Computed values

At the DFT-HSE06 level, a Hf atom (bonded to 6 O at 2.00 to 2.21 Å; 3.8 Å from the defect's centre; 5.6 Å into the amorphous HfO2 from the interface) at an O vacancy (charge 0; 6.6 Å into the amorphous HfO2 from the interface) in a stack of HfO2 on (001) silicon (remark: one small model of the interface) shows a q_Hf (IAO, ground state) of 1.53 e.
At the HSE06 on HSE06+D3(BJ) geometries level, a Hf atom (bonded to 6 O at 2.02 to 2.46 Å; 2.1 Å from the defect's centre; 2.0 Å into the amorphous HfO2 from the interface) at an O dangling bond (backed by one Hf) (charge -1; 2.0 Å into the amorphous HfO2 from the interface) in a stack of amorphous HfO2/monolayer WS2 stack (remark: one small model of the interface) shows a q_Hf (IAO, ground state) of 1.57 e.
At the DFT-HSE06 level, a Hf atom (bonded to 5 O at 1.98 to 2.43 Å; 2.0 Å from the defect's centre; 5.2 Å into the amorphous HfO2 from the SiO2/HfO2 interface nearest the channel's upper face) at an O vacancy (charge +1; spin moment 1 μB; 4.8 Å into the amorphous HfO2 from the SiO2/HfO2 interface nearest the channel's upper face) in a stack of (110) silicon with HfO2 over an interlayer of SiO2 (remark: one small model of the interface) shows a q_Hf (IAO, ground state) of 1.26 e.
According to DFT-HSE06, a Hf atom (bonded to 4 O at 1.95 to 2.09 Å and 2 F at 2.11 to 2.24 Å; bonded to the added F; 0.6 Å into the amorphous HfO2 from the interface) at an O vacancy with added 2 F (charge 0; 0.8 Å into the amorphous HfO2 from the interface) in a stack of amorphous HfO2 on amorphous SiO2 (remark: one small model of the interface; includes a wider rearrangement of the stack) has a q_Hf (IAO, ground state) of 1.70 e.